When the aqueous cleavage of the Si-O bond of Si(OH)2-O in the ring Si(OH)2O(SiH2O)3 (a cluster model of SiO2) by HF2⁻ with NH4⁺ (reactants plus 3 explicit H2O, preformed etchant complex conc. 1 M, associative mechanism) is calculated with ωB97M-V/SMD//B3LYP-D4 (remark: this method missed its lab check), the Eel(reactant complex) − Eel(separated reactants) is -47.8 kJ/mol, the electronic energy of TS1 (Si–F bond formation and H transfer) relative to the separated reactants is -31.6 kJ/mol, the electronic energy of the first intermediate (adduct) relative to the separated reactants is -47.9 kJ/mol, the electronic energy of the second transition state (hydrogen transfer) with respect to the isolated reactants is -37.4 kJ/mol, the electronic energy of the addition intermediate Int2 relative to the separated-reactant asymptote is -36.5 kJ/mol and the electronic energy of TS3 (Si-O bond cleavage) relative to the separated reactants is -35.1 kJ/mol.

When the aqueous cleavage of the Si-O bond of SiH(SiH3)2-OH (a cluster model of silicon) by water (helped by H3PO4) (3 further explicit waters, etchant at 1 mol/L, associative path) is calculated with ωB97M-V/SMD//B3LYP-D4 (remark: this method missed its lab check), the Eel(reactant complex) − Eel(separated reactants) is -47.2 kJ/mol, the electronic energy of TS1 (Si–O bond formation and H transfer) relative to the separated reactants is 9.0 kJ/mol, the electronic energy of the intermediate (IM, adduct) relative to the separated-reactant asymptote is 0.4 kJ/mol, the relative electronic energy of transition state 2 (Si-O scission and H transfer, separated reactants as zero) is -6.5 kJ/mol and the relative electronic energy of the product complex (separated reactants set to zero) is -40.1 kJ/mol.

We ran ωB97M-V/SMD//B3LYP-D4 on the aqueous GeH₂(OH)-SeGeH₃ + HCl reaction (Ge–Se cleavage, GeSe cluster model) (reactants plus 3 explicit H2O, preformed etchant complex conc. 1 M, associative mechanism) (remark: this method missed its lab check) and found that its Eel(reactant complex) − Eel(separated reactants) is -44.6 kJ/mol, its electronic energy of the intermediate (IM, adduct) relative to the separated-reactant asymptote is -12.1 kJ/mol, its ΔE_elec of the Ge–Se bond-breaking transition state TS2 vs. separated reactants is 0.6 kJ/mol and its relative electronic energy of the product complex (separated reactants set to zero) is -16.3 kJ/mol.

We ran ωB97M-V/SMD//B3LYP-D4 on the aqueous cleavage of the Hf-O bond of Hf(OH)3-OHf(OH)3 (a cluster model of HfO2) by F⁻ (4 further explicit waters, etchant at 1 mol/L, a path on which the metal first binds the new group) (remark: this method missed its lab check; includes the metal's uptake of water; the metal may hold too few waters; forms with a further bridge, which can be much lower, were left out) and found that its Eel(reactant complex) − Eel(separated reactants) is -196.0 kJ/mol, its relative electronic energy of TS1 (Hf–F bond forming, separated reactants = 0) is -163.9 kJ/mol, its electronic energy change from separated reactants to the intermediate in which the metal has gained a ligand other than water and the bond is still intact is -225.3 kJ/mol, its ΔE_elec of the Hf–O bond-breaking transition state TS2 vs. separated reactants is -173.6 kJ/mol and its relative electronic energy of the product complex (separated reactants set to zero) is -197.8 kJ/mol.

When Ge–O bond cleavage in Ge(OGeH₃)₂(OH)-OGeH₃ (a cluster model of GeO₂) by HF together with H₃O⁺ in aqueous solution (reactants plus 3 explicit H2O, preformed etchant complex conc. 1 M, associative mechanism) is calculated with ωB97M-V/SMD//B3LYP-D4 (remark: this method missed its lab check), the Eel(reactant complex) − Eel(separated reactants) is -60.6 kJ/mol, the electronic energy change from the isolated reactants to the first TS (germanium–fluorine bond formation and 2 hydrogen transfers) is -38.5 kJ/mol, the electronic energy of the intermediate (IM, adduct) relative to the separated-reactant asymptote is -85.0 kJ/mol, the ΔE_elec of the Ge–O bond-breaking transition state TS2 vs. separated reactants is -62.7 kJ/mol and the relative electronic energy of the product complex (separated reactants set to zero) is -65.0 kJ/mol.

We ran ωB97M-V/SMD//B3LYP-D4 on the reaction of H₂PO₄⁻ with Si(OH)₂-O in the Si(OH)₂O(SiH₂O)₄ ring (cluster model of SiO₂) in aqueous solution, breaking the Si-O bond (3 additional explicit water molecules, 1 M etchant, associative mechanism) (remark: this method missed its lab check) and found that its Eel(reactant complex) − Eel(separated reactants) is -56.1 kJ/mol, its relative electronic energy of TS1 (Si–O bond forming, separated reactants = 0) is -39.8 kJ/mol, its electronic energy of the intermediate (IM, adduct) relative to the separated-reactant asymptote is -41.7 kJ/mol, its relative electronic energy of transition state 2 (Si-O scission and H transfer, separated reactants as zero) is -17.3 kJ/mol and its relative electronic energy of the product complex (separated reactants set to zero) is -61.6 kJ/mol.

When Ti–O bond cleavage in the titanium silicate cluster model TiF₃–OSi(OH)₃ by HF with H₃O⁺ in aqueous solution (1 M pre-complexed etchant, +3 explicit H2O, new metal-ligand bond forms first) is calculated with ωB97M-V/SMD//B3LYP-D4 (remark: this method missed its lab check; includes the metal's uptake of water; the metal may hold too few waters; forms with a further bridge, which can be much lower, were left out), the Eel(reactant complex) − Eel(separated reactants) is -95.8 kJ/mol, the electronic energy of TS1 (Ti–F bond formation and H transfer) relative to the separated reactants is -67.3 kJ/mol, the ΔE_elec of Int1 (incoming non-aqua ligand coordinated to the metal, bond not yet cleaved) relative to infinitely separated reactants is -115.6 kJ/mol, the electronic energy of the second transition state (hydrogen transfer) with respect to the isolated reactants is -98.6 kJ/mol, the electronic energy, with respect to the isolated reactants, of the second intermediate with the bond unbroken and a new group other than H2O bound to the metal centre is -115.2 kJ/mol and the electronic energy of TS3 (Ti-O bond cleavage) relative to the separated reactants is -83.3 kJ/mol.

We ran ωB97M-V/SMD//B3LYP-D4 on scission of the boron–oxygen bond of B(OH)F-OSi(OH)₃, a cluster model of borosilicate glass, by HF plus HCl in water (reactants plus 3 explicit H2O, preformed etchant complex conc. 1 M, associative mechanism) (remark: this method missed its lab check) and found that its Eel(reactant complex) − Eel(separated reactants) is -51.9 kJ/mol, its electronic energy of TS1 (B–F bond formation and H transfer) relative to the separated reactants is -42.0 kJ/mol, its electronic energy of the first intermediate (adduct) relative to the separated reactants is -81.1 kJ/mol, its electronic energy of the second transition state (hydrogen transfer) with respect to the isolated reactants is -72.5 kJ/mol, its electronic energy of the addition intermediate Int2 relative to the separated-reactant asymptote is -73.9 kJ/mol and its relative electronic energy of the product complex (separated reactants set to zero) is -83.3 kJ/mol.